Q: What does WC give for Ni3Pd3GeSi2 (P-6, hexagonal) (-3% (0001) biaxial strain)?
A: The cell volume per atom is 12.5 A^3/atom.

Q: What does MACE-MPA-0 (machine-learned potential) give for YAuO2 (P63/mmc) (-1.5% biaxial strain in the (0001) plane)?
A: The cell volume per atom is 16.8 A^3/atom.

Task: estimate the DFT (r2SCAN) result for AlAuS2 (P-3m1, trigonal).
Answer: cell volume per atom 17.5 A^3/atom

Q: What does DFT (LDA) give for Pb2SeTe (R-3m, rhombohedral)?
A: The cell volume per atom is 30.4 A^3/atom.